optB88-vdW run on dinickel germanide (No. 189), neutral Ge-on-Ni antisite defect (Ge_Ni) (13-fold site), supercell of 27 atoms finished: N(E) within ~0.4 eV of E_F = 0.321 states/eV per atom
DFT (PBEsol) run on permingeatite (Cu3SbSe4) finished: N(E) within ~0.4 eV of E_F = 0.391 states/eV per atom
DFT (PBEsol) run on N2TiW (No. 156), neutral vacancy on the N sublattice (V_N) (next to 4 W), supercell of 32 atoms (remark: doubtful: the cell isn't fully relaxed) finished: N(E) within ~0.4 eV of E_F = 0.514 states/eV per atom
DFT (PBEsol) run on O8Ru3Sr2 (No. 12) finished: N(E) within ~0.4 eV of E_F = 0.698 states/eV per atom, spin polarisation in the vicinity of the Fermi level = -10.60 %, largest atomic spin magnetic moment = 0.649 μ_B
HSE06 hybrid DFT run on Mg3Y3Pt2Cu (P31m), neutral Y vacancy, 27-atom cell finished: N(E) within ~0.4 eV of E_F = 0.547 states/eV per atom
r2SCAN+rVV10 run on PtSe2Te2Zr (No. 164), neutral vacancy on the Pt sublattice (V_Pt), supercell of 24 atoms finished: N(E) within ~0.4 eV of E_F = 0.344 states/eV per atom
DFT-LDA run on AsCSc3 (No. 63), neutral native As interstitial (As_i), supercell of 30 atoms finished: N(E) within ~0.4 eV of E_F = 0.682 states/eV per atom
HSE06+D3(BJ) run on SSe7Sn3Ta (No. 6), neutral O interstitial defect (O_i), supercell of 24 atoms finished: N(E) within ~0.4 eV of E_F = 0.093 states/eV per atom
HSE06 hybrid DFT run on Zr2Pd2Cu2GaAl (P-4m2), neutral Pd-on-Ga antisite, 32-atom cell finished: N(E) within ~0.4 eV of E_F = 0.393 states/eV per atom
DFT (PBEsol) run on Pb2TiNbO6 (P4/mmm), Ru substituting for Ti, 1 in 4 finished: N(E) within ~0.4 eV of E_F = 0.180 states/eV per atom
DFT (PBEsol) run on CN3SiTi5 (No. 44) finished: N(E) within ~0.4 eV of E_F = 0.424 states/eV per atom, G_Hill = 115.9 GPa, E_Hill = 296.1 GPa, frequency of the highest optical mode at Γ in the computed cell = 652.7 cm^-1, VRH Poisson's ratio = 0.277, longitudinal sound velocity v_l (polycrystalline) = 8.667 km/s
HSEsol run on CuMnZn3Zr (No. 160) finished: N(E) within ~0.4 eV of E_F = 0.459 states/eV per atom, spin polarisation in the vicinity of the Fermi level = -72.25 %, largest atomic spin magnetic moment = 3.952 μ_B
r2SCAN meta-GGA run on Ag14AuBi (No. 38), neutral O interstitial defect (O_i), supercell of 32 atoms finished: N(E) within ~0.4 eV of E_F = 0.275 states/eV per atom
DFT (PBEsol) run on CdF6Rh (No. 148), neutral O interstitial defect (O_i), supercell of 32 atoms finished: N(E) within ~0.4 eV of E_F = 0.539 states/eV per atom, spin polarisation in the vicinity of the Fermi level = -55.75 %, total spin magnetic moment of the cell = 4 μ_B, largest atomic spin magnetic moment = 0.586 μ_B
r2SCAN+SOC run on As2GaIn5Sb4 (No. 6), Ge dopant on a Sb site (Ge_Sb) (site 4 of 4), substituted fraction x = 1/8 finished: N(E) within ~0.4 eV of E_F = 0.469 states/eV per atom
DFT (PBEsol) run on L10 NiPt (No. 123), Ti dopant on a Pt site (Ti_Pt), substituted fraction x = 1/16 finished: N(E) within ~0.4 eV of E_F = 1.489 states/eV per atom, spin polarisation in the vicinity of the Fermi level = -25.93 %, total spin magnetic moment of the cell = 11.5 μ_B, largest atomic spin magnetic moment = 0.564 μ_B